Q: What does LAK on r2SCAN geometries give for a Ga atom (bonded to 4 O; 3.54 Å from the defect) at an O vacancy (charge +2; the missing O was bonded to 2 In and 1 Ga; nearest metals Ga at 2.3 Å, In at 2.5 Å, In at 2.5 Å, Ga at 2.6 Å and In at 2.9 Å) in amorphous indium gallium oxide with an atomic In:Ga ratio of 3:1 (remark: such values missed their lab check; a learned potential made the glass)?
A: The ⁷¹Ga NMR quadrupolar coupling parameter C_Q is 11.9 MHz.

Q: What does ωB97X-D3(BJ) give for the bimolecular gas-phase insertion step SiHCl + SiCl₄ → SiHCl₂SiCl₃?
A: The entropy change of the reaction at 298 K and 1 bar is -150.1 J/(mol K) and the zero-point energy difference (products minus reactants) is 10.3 kJ mol⁻¹.

Q: What does RPBE ΔSCF on r2SCAN+rVV10 geometries give for a C atom (bonded to H, 2 C and Hf; one of 7 alike) of intact adsorbed Hf(MeCp)2Me(OMe) on clean Mo(110) (adsorbed at a surface density of 0.65 × 10¹⁴ per cm²) (remark: not checked against measurements; partly dissociated, with a bond stretched by over 18%; at best metastable, as a reacted form is lower)?
A: The core-level C 1s binding-energy shift (relative to C bonded to H, 2 C and Hf in gaseous Hf(MeCp)2Me(OMe), a weighted mean over 8 such atoms, after adding the adsorbate-free surface's work function) is -0.57 eV.

Q: What does HSE06 on r2SCAN geometries give for a Zn atom (bonded to 4 O; 2.96 Å from the defect) at an O vacancy (charge 0; the missing O was bonded to 1 In and 3 Zn; nearest metals Zn at 1.5 Å, Zn at 1.5 Å, In at 2.1 Å, Zn at 2.5 Å and Zn at 3.0 Å) in amorphous In-Zn oxide (In:Zn = 1:3) (remark: such values missed their lab check; a learned potential made the glass; it may ionize in a larger cell)?
A: The C_Q (e²qQ/h) of ⁶⁷Zn is 32.0 MHz.

Task: estimate the LC-ωPBE-D3(BJ)/SMD//B3LYP-D4 result for the wet-etch step in which aqueous NH₂O⁻ breaks the Si-H bond of the silicon model cluster SiH₂(SiH₃)-H (3 additional explicit water molecules, 1 M etchant, associative mechanism) (remark: this method missed its lab check).
Answer: overall free-energy barrier ΔG‡ (25 °C, largest climb from the reactants or any earlier minimum) 70.9 kJ mol⁻¹ and log₁₀(k_TST/s⁻¹) per bond (25 °C, [etchant] = 1 M) 0.4

Q: What does DFT (r2SCAN) give for solute Y atoms in dititanium nitride (P4₂/mnm, #136) (chemical potentials bounded by the elemental phases or spontaneous vacancy formation, competing compounds not considered) (remark: this method missed its lab check)?
A: The Ti-rich equilibrium activation enthalpy of diffusion via V_Ti, with its most stable site as the zero of energy is 5.96 eV and the Q (V_Ti mechanism, equilibrium, N-rich, from the most stable site) is 3.76 eV.

Q: What does hybrid DFT (HSE06) give for the chlorine–yttrium complex (Cl(O)–Y(Zr)) in monoclinic zirconia (P2₁/c, #14) (charge -1, spin 1/2, on the O site with 3 Zr at a mean 2.09 Å, about C1 symmetry, nucleus: Zr with 7 O at 2.06 to 2.29 Å, 5.56 Å from the atom with the most spin)?
A: The Voronoi atomic spin population ρ is 0.004 electrons, the s-orbital spin population in the atom's PAW sphere is 0.001 electrons and the Nd↑ − Nd↓ in the atom's PAW sphere is 0.003 electrons.

Q: What does DFT (r2SCAN) give for O added to a Si dangling bond backed by two C and one N, near the interface between nitrided SiO₂ and the (11-20) face of 4H-SiC (depth 0.7 Å in 4H-SiC, interface 2) (remark: one site in one model; a lower structure may be missing; the same calculation in HSE06 missed its lab check)?
A: The ε(0/-1) − E_VBM, 4H-SiC is 0.33 eV.

Q: What does HISS + one-dimensional multiphonon theory with HSE06 coupling give for a boron-on-silicon substitution (B(Si)) in 3C-silicon carbide (F-43m, #216) (spin state with total moment 1 μB for defect charge 0 and 0 μB for defect charge -1) (remark: the carrier changes its orbital on the way; from an extrapolated curve; near or past the s-wave limit, so it only shows fast capture; such values missed their lab check badly, and real capture can be far faster)?
A: The direct nonradiative multiphonon hole capture cross section at T = 300 K, initial charge state -1 is 7.2e-13 cm².

Q: What does DFT (r2SCAN) give for an O atom (bonded to 1 In and 2 Ga; 2.53 Å from the defect) at an O vacancy (charge +2; the missing O was bonded to 2 Ga and 1 Zn; nearest metals Ga at 2.0 Å, Ga at 2.3 Å, Ga at 2.6 Å, Zn at 2.7 Å and In at 3.4 Å) in amorphous In-Ga-Zn oxide (In:Ga:Zn = 1:4:1) (remark: not checked against measurements; a learned potential made the glass; includes a lasting rearrangement of the glass; without the cell's charged background, about 0.2 eV higher per unit of positive charge; with the core hole its sign may differ)?
A: The initial-state O 1s core-level binding energy shift relative to the O average in the defect-free film is 0.15 eV and the change in the atom's initial-state O 1s binding energy on introducing the defect is 0.43 eV.

Q: What does ωB97X-D3(BJ) give for the vapor-phase oxidative addition (OA) step RhCl₃ + GeH₄ → RhH(GeH₃)Cl₃ (remark: a ground state's spin is unsure)?
A: The Hirshfeld charge q_Rh in reactant 1 is 0.47 e.

Q: What does DFT (r2SCAN) give for a manganese-on-zirconium substitution (Mn(Zr)) in zirconium disilicide (Cmcm, #63) (remark: not checked against measurements)?
A: The Mn impurity formation energy, referenced to bulk Mn and bulk Zr is 2.68 eV.

Task: estimate the DFT-PBEsol result for Nb self-diffusion in bulk bcc Nb (remark: the same calculation in r2SCAN missed its lab check).
Answer: Qd, including any defect formation 3.26 eV

Q: What does HSE06-D3(BJ)//r2SCAN+rVV10 give for the reaction N-GaMe2* + NH3 + NH3 → N-GaMe(NH2)* + CH4 + NH3 (co-reactant's ligand exchange; following N-H* + GaMe3 → N-GaMe2* + CH4; the grafted Ga is bonded to one N and one NH2 of the surface) on GaN(10-10) surface with one NH₂ bonded to each topmost Ga atom and one H to each topmost N atom (periodic cell with a 0.99 nm² cross section)?
A: The lowest unoccupied eigenvalue of the final-state slab (E_vac = 0, any gas-phase product removed) is -2.18 eV.

Task: estimate the harmonic transition-state theory on RPBE//rev-vdW-DF2 result for the SiH₃CH₃* → SiH₂CH₃* + H* step on Ni/Si-terminated NiSi(111) carrying 1.9 preadsorbed N,N'-dimethylacetamidinate (Me-amd) ligands per nm² (1.54 nm² cell, Me-amd: N,N'-dimethylacetamidinate) (remark: the layer rearranges into a higher form than its reference, and a lower one may exist; the search may have missed a lower arrangement of the layer).
Answer: log10 of the reverse rate coefficient in s⁻¹ per surface site at 300 °C, for unit coverages of the reacting species 0.0

Q: What does ωB97M-V//ωB97X-D3(BJ) give for the initial complex of PtF₆ with BCl₃ on the gas-phase ligand-exchange pathway to PtClF₅ + BCl₂F (spin multiplicity 3) (remark: not checked against measurements; strong spin-orbit coupling is left out)?
A: The relative enthalpy at 298 K (vs. separated reactants) is -124.3 kJ mol⁻¹.

Task: estimate the ωB97X-D3(BJ) result for the initial complex of HfH(CH₃O)₃ with BH₃ on the gas-phase ligand-exchange pathway to HfH₂(CH₃O)₂ + BH₂OCH₃ (calculated as a singlet).
Answer: Mayer bond order of the additional H–B bond between the two reactants 0.73 and net charge of the first reactant fragment from Hirshfeld population analysis 0.21 e

Q: What does rev-vdW-DF2 give for the band of the Ga-O stretch of OH bonded to Ga (the higher in wavenumber of 2 such; one mode per cell) at the reacting site before the step O-H* + O-AlCl2* → (O)2AlCl* + HCl (earlier: AlCl3 monomer binds at O-H and loses Cl as HCl) on a-InGaZnO₄ (6.9 OH/nm²) (lateral cell size 1.2 nm²) (remark: one small patch, and a learned potential made the glass; other bonds also changed, which the equation doesn't show)?
A: The bond length averaged over the stretching bonds is 1.805 angstrom.

Task: estimate the r2SCAN+rVV10//rev-vdW-DF2 result for the reaction SiH(CH3)3* → SiH(CH3)2* + CH3* on Ir(111) precovered with 7.8 CH3 per nm² (1.03 nm² cell) (remark: the same calculation in rev-vdW-DF2 missed its lab check on clean surfaces' barriers; only an estimate, as no saddle converged).
Answer: activation energy from the adsorbed reactant 2.78 eV, transition-state energy relative to the gas-phase reactant 2.44 eV and change in apparent activation energy relative to the clean surface, both measured from the gas phase 1.99 eV

Q: What does DFT (r2SCAN) give for Ge on Si's site in TiSi2 (Cmcm) (the lowest of the inequivalent sites) (remark: not checked against measurements)?
A: The Ge impurity formation energy, referenced to bulk Ge and bulk Si is 0.32 eV.

Q: What does r2SCAN on r2SCAN+rVV10 geometries give for a C atom (in CO; bonded to O, and to Cu of the surface) of the adsorbed product of the step CoCp(CO)2 → Co(C5H5)(CO)* + CO* on bare Cu(110) (coverage 0.93 per nm²) (remark: the product may have lower forms)?
A: The Bader charge on C in the ground state is 0.96 e, the Bader atomic charge q(C) in the core-hole final state, hole charge counted is 0.26 e and the ΔN_Bader of the adsorbate (core-hole state minus ground state, overestimates charge transfer) is 1.14.

Task: estimate the RPBE on rescaled rev-vdW-DF2 geometries result for inward diffusion of N at the Si/Ti-terminated TiSi(210) surface (axes b < c < a, 1.0 N atoms/nm², from its most stable site on the surface to that up to 2.15 Å deep) (remark: not checked against measurements; a lower route may have been missed).
Answer: overall electronic energy barrier (w/o ZPVE) 1.39 eV

Task: estimate the hybrid DFT (HSE06) result for Lu on Hf's site next to Ti on Hf's site in monoclinic HfO2 (P21/c) (charge +1, spin 1, about C1 symmetry, nucleus: Ti with 7 O at 1.82 to 2.22 Å, part of the defect, 2.08 Å from the atom with the most spin) (remark: transition-metal guests' couplings missed their lab check; much of the isotropic part may be the PAW potential's error; the orbital term is left out, and may be large).
Answer: smallest-magnitude principal value of the ⁴⁷Ti hyperfine tensor 1.46 MHz, principal titanium-47 hyperfine parameter of intermediate magnitude 1.76 MHz, ⁴⁷Ti principal hyperfine coupling constant (largest in magnitude) 1.92 MHz and core spin-polarisation contribution to the ⁴⁷Ti Fermi contact term -0.93 MHz

Task: estimate the r2SCAN+rVV10//rev-vdW-DF2 result for the elementary step Si₂H₆* + F* → SiH₃SiH₂* + HF* on HfSi(210) with Si termination (b < c < a setting) (remark: the same calculation in rev-vdW-DF2 missed its lab check; an adsorbate has partly split; only an estimate, as no saddle converged).
Answer: activation barrier with respect to the separately adsorbed reactants 1.63 eV

Task: estimate the transition-state theory on HSE06-D3(BJ)//r2SCAN+rVV10 with a ωB97M-V cluster correction result for the reaction N-H* + Si(NCO)4 → N-Si(NCO)3* + HNCO (first ligand exchange) on β-Si₃N₄(0001) slab with 6.0 NH₂ and 6.0 NH surface sites per nm² (periodic cell with a 1.50 nm² cross section) (remark: r2SCAN+rVV10 missed its lab check on barriers; this method's largest rise lies between other states).
Answer: log10(r/s⁻¹) per free site from the gas at 1 Torr and 100 °C 3.9, log10(r/s⁻¹) per free site from the gas at 1 Torr and 200 °C 2.4, log10(r/s⁻¹) per free site from the gas at 1 Torr and 300 °C 1.4 and log10(r/s⁻¹) per free site from the gas at 1 Torr and 400 °C 0.8

Q: What does DFT (r2SCAN) give for ruthenium (P6₃/mmc, #194) (shear plane (10-11), shear direction [-12-10], remaining stresses zero) (remark: this method missed its lab check; in r2SCAN an instability sets in before the peak)?
A: The ideal shear strength τ_max (first peak of true stress vs. strain) is 26.2 GPa and the ratio of ideal shear strength to shear modulus is 0.130.

Q: What does HSE06 on r2SCAN geometries give for an O atom (bonded to 1 In and 2 Ga; 2.55 Å from the defect) at an O vacancy with one H 2.2 Å away (charge -1; as H on metal; the missing O was bonded to 3 Ga; the metals nearest to the vacant site are Ga at 1.5 Å, Ga at 1.6 Å, Ga at 2.2 Å, In at 3.2 Å and Ga at 3.4 Å) in amorphous indium gallium oxide with an atomic In:Ga ratio of 1:5 (remark: such values missed their lab check; a learned potential made the glass; metals trap two of the electrons, and in HSE06 such forms are almost never as stable as charge +1)?
A: The ¹⁷O quadrupolar coupling constant C_Q is 5.05 MHz.

Q: What does RPBE + harmonic transition-state theory on rescaled rev-vdW-DF2 geometries and vibrations give for C out-diffusion at Al-terminated Al₃Ti(110) (from the preferred subsurface site in the top 2.15 Å to the preferred adsorption site, at 1.4 C atoms per nm²) (remark: not checked against measurements)?
A: The log₁₀(k/s⁻¹) at 200 °C is -2.6, the log₁₀(k/s⁻¹) at 300 °C is 0.1 and the log₁₀(k/s⁻¹) at 400 °C is 2.1.

Task: estimate the DD-PBE0 on HSE06 geometries result for a technetium-on-germanium substitution (Tc(Ge)) in rutile germanium dioxide (P4₂/mnm, #136) (charge -1, spin 1, about D2h symmetry, nucleus: Ge with 6 O at 1.84 to 1.92 Å, 3.46 Å from the atom with the most spin, mean of 4 alike).
Answer: CQ(⁷³Ge) 24.8 MHz and Voronoi atomic spin population ρ 0.005 electrons

Q: What does transition-state theory on RPBE//r2SCAN+rVV10 give for the reaction O-Co(iPr-amd)* + H2O + H2O → O-Co(OH)* + HiPr-amd + H2O (co-reactant's ligand exchange; following O-H* + Co(iPr-amd)2 → O-Co(iPr-amd)* + HiPr-amd; the grafted Co is bonded to one O and one OH of the surface; iPr-amd = N,N'-diisopropylacetamidinato) on hydroxylated α-cristobalite SiO₂(101) with 4.9 single silanols per nm² (1.63 nm² slab cell) (remark: r2SCAN+rVV10 missed its lab check on barriers; the products lie above the transition state; the reference surface isn't in its lowest form; the reference surface relaxed to a lower form)?
A: The log10 of the rate constant in s⁻¹ from the adsorbed state at 100 °C is 10.5, the log10 of the rate constant in s⁻¹ from the adsorbed state at 200 °C is 10.8, the log10 of the rate constant in s⁻¹ from the adsorbed state at 300 °C is 11.0 and the log10 of the rate constant in s⁻¹ from the adsorbed state at 400 °C is 11.1.

Task: estimate the HISS result for a technetium-on-titanium substitution (Tc(Ti)) in antiferrodistortive strontium titanate (spin state with total moment 0 μB for defect charge +3 and 1 μB for defect charge +2) (remark: depends on the cell's size; may include a distortion of the host itself; this method missed its lab check).
Answer: trap level Et − Ev (3+/2+) 1.20 eV and trap depth Ec − Et (3+/2+) 2.86 eV

Task: estimate the DFT (r2SCAN) result for a Zn atom (bonded to 4 O; 2.95 Å from the defect) at interstitial H (charge -1; as a hydroxyl; nearest metals In at 2.6 Å, In at 2.6 Å, In at 2.8 Å, In at 2.9 Å and Zn at 2.9 Å) in amorphous In-Ga-Zn-O (In:Ga:Zn = 10:1:1) (remark: not checked against measurements; a learned potential made the glass; metals trap two of the electrons, and in HSE06 such forms are almost never as stable as charge +1; includes a lasting rearrangement of the glass; without the cell's charged background, about 0.2 eV higher per unit of positive charge; with the core hole its sign may differ).
Answer: initial-state Zn 1s core-level binding energy shift relative to the Zn average in the defect-free film 0.26 eV and change in the atom's initial-state Zn 1s binding energy on introducing the defect 0.20 eV